Computed values

formula & space group & system & method & remark & result \\
\hline
rhombohedral Mo$_{2}$Ti$_{3}$C$_{2}$N$_{3}$ & R3m, rhombohedral & - & DFT (LDA) & - & near-Fermi-level density of states (DOS, window half-width ≈ 0.2 eV) 0.443 states/eV per atom \\
FeNi2Au & R-3m & - & DFT-r2SCAN & - & near-Fermi-level density of states (DOS, window half-width ≈ 0.2 eV) 0.856 states/eV per atom; average band velocity magnitude at E$_{F}$ 3.815 10⁵ m/s; spin polarization near E$_{F}$ -67.16 %; maximum local spin moment 3.138 μ_B \\
Ti2Co3Mg2 & R3m & - & N12 & - & near-Fermi-level density of states (DOS, window half-width ≈ 0.2 eV) 1.090 states/eV per atom; spin polarization near E$_{F}$ -16.53 %; maximum local spin moment 1.203 μ_B \\
tetragonal InPt$_{6}$Mn & P4/mmm, tetragonal & +5.4% [110]/[001] shear strain & DFT-r2SCAN & - & near-Fermi-level density of states (DOS, window half-width ≈ 0.2 eV) 0.732 states/eV per atom; spin polarization near E$_{F}$ 13.31 %; maximum local spin moment 4.041 μ_B; total energy per atom referenced to zero strain 12.58 meV atom⁻¹; shear component of the stress tensor 4.763 GPa \\
Ba3Ga2Ge2 & Immm & - & DFT-PBEsol & - & near-Fermi-level density of states (DOS, window half-width ≈ 0.2 eV) 0.456 states/eV per atom; Voigt–Reuss–Hill shear modulus 22.59 GPa; VRH-averaged elastic modulus E 56.14 GPa; ν (Hill average) 0.243; speed of sound (longitudinal, polycrystalline) 3.472 km/s; shear sound speed (polycrystalline) 2.023 km/s \\
tetragonal TlPd$_{5}$Sb & P4/mmm, tetragonal & - & BEEF-vdW & - & near-Fermi-level density of states (DOS, window half-width ≈ 0.2 eV) 0.218 states/eV per atom \\
yttrium cobalt bismuth antimonide (Y$_6$CoBiSb) & P$\bar{6}$, no. 174 & +2% biaxial strain in the (10-10) plane & optB88-vdW & doubtful: the average over energy may be far from the value at the Fermi level itself, and can even change the other way & near-Fermi-level density of states (DOS, window half-width ≈ 0.2 eV) 1.291 states/eV per atom \\
tetragonal VTaSi$_{2}$As$_{2}$ & P4mm, tetragonal & - & DFT-HSE06 & - & near-Fermi-level density of states (DOS, window half-width ≈ 0.2 eV) 0.160 states/eV per atom \\
Cr3Re4 & I4/mmm & +0.75% shear strain between [100] and [001] & DFT-r2SCAN & - & near-Fermi-level density of states (DOS, window half-width ≈ 0.2 eV) 0.964 states/eV per atom; total energy per atom referenced to zero strain 0.336 meV atom⁻¹; shear component of the stress tensor 1.101 GPa \\
FePt4Ni2Pd & Pm & on the lattice of FeCo4Ni2Pd & DFT-r2SCAN & - & near-Fermi-level density of states (DOS, window half-width ≈ 0.2 eV) 0.785 states/eV per atom; spin polarization near E$_{F}$ -42.66 %; maximum local spin moment 3.000 μ_B \\
hexagonal AuAgCa$_{2}$As$_{2}$ & P-6m2, hexagonal & - & DFT (LDA) & - & near-Fermi-level density of states (DOS, window half-width ≈ 0.2 eV) 0.034 states/eV per atom \\
BaRuPF & P4/nmm & - & DFT (LDA) & - & near-Fermi-level density of states (DOS, window half-width ≈ 0.2 eV) 0.305 states/eV per atom \\
orthorhombic Nb$_{2}$Ta$_{3}$C$_{5}$ & Immm, orthorhombic & - & r2SCAN+SOC & - & near-Fermi-level density of states (DOS, window half-width ≈ 0.2 eV) 0.320 states/eV per atom \\
Co7Ga & I4/mmm & - & HSEsol & - & near-Fermi-level density of states (DOS, window half-width ≈ 0.2 eV) 0.373 states/eV per atom; spin polarization near E$_{F}$ -39.58 %; maximum local spin moment 2.005 μ_B \\
tetragonal YGe$_{2}$ & I4$_{1}$/amd, tetragonal & (001) biaxial strain, ε = -1% & DFT-r2SCAN & - & near-Fermi-level density of states (DOS, window half-width ≈ 0.2 eV) 0.331 states/eV per atom; total energy per atom referenced to zero strain 2.175 meV atom⁻¹; average in-plane stress (σ$_{xx}$ + σ$_{yy}$)/2 (tensile > 0) -1.633 GPa \\
hexagonal CuV$_{6}$TeSe & P-6, hexagonal & keeping the Ti$_{6}$CuTeSe lattice & DFT-r2SCAN & - & near-Fermi-level density of states (DOS, window half-width ≈ 0.2 eV) 0.968 states/eV per atom \\